First-principles data

HSE06//r2SCAN+rVV10 run on β-Si3N4(10-10) (4.5 NH2/nm², 4.5 NH/nm²) after uptake of 6.0 HF/nm², 1.32 nm² surface cell finished: shift of the vacuum level from the unmodified surface (against the potential deep in the slab) = 0.05 eV
RPBE//r2SCAN+rVV10 run on pristine GaN(10-10), etch step CF3I(g) → CF3 (on 1 Ga) + I (on 1 Ga), where the CF3 is held only through its F, with no bond from its C to the surface (CF3I breaking its C-I bond), 0.99 nm² surface cell (remark: not checked against measurements; a far lower form of the product probably exists) finished: reaction energy (from the separated reactants to the product) = 1.16 eV
r2SCAN+rVV10 run on InP(110) clean surface, reaction H2S → SH* + H* (dissociative adsorption), 1.47 nm² surface cell finished: Bader charge of the reacting In atom at the transition state = 1.00 e, Bader charge of the reacting P atom at the transition state = -0.80 e, Bader charge of the reacting S atom at the transition state = -0.33 e, Bader charge of the reacting H atom at the transition state = 0.10 e
r2SCAN+rVV10 on rescaled r2SCAN geometries run on orthorhombic MoN in Pnma, no. 62, interstitial F (F_i) diffusion (remark: not checked against measurements; the small cell strains the saddle, raising its energy) finished: migration barrier for diffusion along [010] (without zero-point energy) = 1.63 eV, migration barrier for diffusion along [010] (with zero-point energy from r2SCAN) = 1.61 eV
B3LYP-D4/C-PCM run on intermediate in the aqueous cleavage of the Si-Si bond of SiH(SiH3)2-SiH3 (a cluster model of silicon) by water, 6 further explicit waters, in pure water, associative path; at this point: adduct finished: Si-Si distance (bond to the leaving group) = 2.342 Å, Si-O distance (new bond) = 1.900 Å, angle between the new bond and the bond to the leaving group = 96 degrees
r2SCAN+rVV10 run on bare β-Ga2O3(010), band of the Hf-Cl stretch of Cl bonded to Hf (one mode per cell) at the reacting site after the step HfCl4 → HfCl3* + Cl*, 1.4 nm² cell (remark: other bonds also changed, which the equation doesn't show; the product may have lower forms) finished: mean length of the stretching bonds = 2.310 Å, Cartesian force constant between the bond's two atoms (along the bond) = 16.1 eV/Å²
r2SCAN with semicore states run on a-InZnO (In:Zn = 2:1), O atom (bonded to 3 In and 1 Zn at 2.08 to 2.24 Å), pristine, quenched model 4 (remark: such values missed their lab check; a learned potential made the glass) finished: quadrupole coupling C_Q of ¹⁷O = -3.26 MHz
LAK on r2SCAN geometries run on a-InGaO (In:Ga = 3:1), In atom (bonded to 6 O; to 5 O without the defect; 3.59 Å from the defect) at an O vacancy holding one H (charge +1; as H on metal; the missing O was bonded to 4 In; nearest metals In at 1.9 Å, In at 2.3 Å, In at 2.6 Å, In at 2.8 Å and In at 3.3 Å) (remark: such values missed their lab check, which had only other elements; a learned potential made the glass) finished: quadrupole coupling C_Q of ¹¹⁵In = 234 MHz
HSE06 run on oxygen vacancy in amorphous indium–magnesium–zinc oxide (In:Mg:Zn atomic ratio 3:1:2), Fermi level at the conduction band edge, relative to ½O2 (remark: a learned potential made the glass; not checked against measurements) finished: standard deviation over sites of the formation energy (charge +2) = 0.75 eV
PBEsol run on Nb_4 on low-temperature (α) cristobalite SiO2(101), 4.9 F·nm⁻², minimum-energy configuration found, non-reacted with the surface (remark: the same calculation in r2SCAN+rVV10 missed its lab check; rests on an intact structure that is metastable against reacting with the surface) finished: binding energy per atom against isolated adatoms (positive if bound) = 4.03 eV, energy to detach one atom as an isolated adatom = 5.23 eV, energy per atom relative to the bulk metal = 3.26 eV, energy to split into adsorbed clusters of 2 and 2 atoms = 4.93 eV
HSE06//r2SCAN+rVV10 run on initially clean Si(111)-(2×2) adatom–rest-atom surface after adsorption of 1.3 Cl atoms per nm², reaction Cl(g) → Cl(surface), 1.53 nm² surface cell (remark: r2SCAN+rVV10 missed its lab check on metals) finished: mean reaction energy (from zero up to this coverage) = -3.94 eV
r2SCAN+rVV10 on rev-vdW-DF2 geometries run on clean Ir(111), ordered monolayer of the sulfonic acid C4H10O3S (R-SO3H → RSO3* + ½ H2, R = butyl), molecules packed at 3.93 per nm², 1 to a cell (remark: not checked against measurements) finished: work function of the uncoated surface = 5.64 eV
PBEsol ΔSCF on r2SCAN geometries run on MgO in Fm-3m, B on Mg's site next to Ga on Mg's site, charge +2, atom: O with 1 B at 1.41 Å and 4 Mg at 2.18 to 2.24 Å, 1.4 Å from the defect (remark: such values missed their lab check) finished: core-level O 1s binding-energy shift (relative to the perfect crystal) = 2.53 eV
ωB97M-V//ωB97X-D3(BJ) run on gaseous WOCl4(thf), name: tetrachlorooxo(tetrahydrofuran)tungsten (remark: not checked against measurements) finished: adiabatic ionization energy = 9.56 eV, vertical electron affinity = 3.15 eV, adiabatic electron affinity = 3.44 eV, anion vertical detachment energy = 3.66 eV
r²SCAN run on hexagonal GeO2, H at an interstitial site, total magnetic moment 1 μB for q = 0 and 0 μB for q = -1 (remark: one charge is never the lowest (negative U); one vibration describes it poorly; from an extrapolated curve; such barriers missed their lab check, and real ones can be far lower) finished: Marcus capture barrier (electron capture at charge 0) = 0.20 eV, classical capture barrier from the configuration-coordinate curves (hole capture at charge -1) = 0.38 eV, Marcus capture barrier (hole capture at charge -1) = 0.32 eV
RPBE run on isolated Mg adatom on Al(100) (remark: the same calculation in r2SCAN+rVV10 missed its lab check on metal adatoms) finished: adsorption energy from the free atom (negative if bound) = -1.095 eV
rev-vdW-DF2 run on the reaction AlH2(acac)* → AlH(acac)* + H* on Al-terminated Ni2Al3(10-11), acac: acetylacetonate finished: Al-H distance in the transition state (breaking bond) = 3.39 Å, magnitude of the transition state's imaginary frequency (rigid slab) = 303 cm-1, net Bader charge on the adsorbate in the transition state = -2.37 e, zero-point correction to the forward barrier = -0.05 eV
TASK on r2SCAN geometries run on Zn2SnO4 (P4122) with Ce on 12.5% of the Zn sites (3.1×10²¹ cm⁻³), periodic array of neutral dopants, site beside 4 O, at the undoped r2SCAN lattice, no spin-orbit coupling (remark: not checked against measurements) finished: Fermi level above the conduction band edge (undoped host with as many electrons in rigid bands) = 1.801 eV, density of states at the Fermi level (undoped host with as many electrons in rigid bands) = 3.8e+21 per eV per cm³
HSE06 on r2SCAN+rVV10 geometries run on HfO2:Gd,F (antipolar Pbca, Gd = 12.5% of cations, F = 6.25% of anions), relaxed lattice parameters and positions (zero stress), one Hf28Gd4O60F4 SQS, no configurational averaging (remark: not checked against measurements) finished: energy relative to the polar Pca21 phase = -10.1 meV per formula unit
G0W0@ωB97X-D3(BJ)//ωB97X-D3(BJ) run on gaseous TeO2Cl, name: chlorodioxotellurium (remark: not checked against measurements) finished: binding energy of occupied level 19 (counted from the highest, with levels of like energy grouped) = 30.3 eV, binding energy of occupied level 20 (counted from the highest, with levels of like energy grouped) = 31.7 eV
r2SCAN + Kubo-Greenwood on PBEsol geometries run on a-Ir54Ta36N10, melt-and-quench structure, atoms held fixed (remark: this method missed its lab check on glasses; a learned potential made the glass) finished: residual resistivity = 201 μΩ cm
CCSD(T)//ωB97X-D3(BJ) run on gas-phase ion-pair formation e⁻ + Zr(NMe2) → Zr⁻ + NMe2⁺ (rearranged) + e⁻ (remark: not checked against measurements; a ground state's spin is unsure; an atom's spin-orbit lowering may be too small) finished: thermochemical threshold energy at 0 K = 9.05 eV
HSE06 on r2SCAN geometries run on a-InZnO (In:Zn = 1:2), Zn atom (bonded to 4 O; 3.22 Å from the defect) (the lower in coupling of 2 such) at an O vacancy (charge 0; the missing O was bonded to 2 In and 2 Zn; nearest metals In at 1.7 Å, Zn at 2.1 Å, Zn at 2.4 Å, In at 2.6 Å and Zn at 3.2 Å) (remark: such values missed their lab check; a learned potential made the glass; it may ionize in a larger cell; the sign means little, as η is near 1) finished: quadrupole coupling C_Q of ⁶⁷Zn = -19.6 MHz
LAK on r2SCAN geometries run on a-InZnO (In:Zn = 1:1), O atom (bonded to 3 In and 1 Zn; 2.43 Å from the defect) at an O vacancy with one H 4.6 Å away (charge -1; as H on metal; the missing O was bonded to 3 In and 1 Zn; the metals nearest to the vacant site are In at 1.7 Å, In at 2.3 Å, In at 2.5 Å, In at 2.5 Å and Zn at 3.5 Å) (remark: such values missed their lab check; a learned potential made the glass; it may ionize in a larger cell; metals trap two of the electrons, and in HSE06 such forms are almost never as stable as charge +1) finished: quadrupole coupling C_Q of ¹⁷O = -1.32 MHz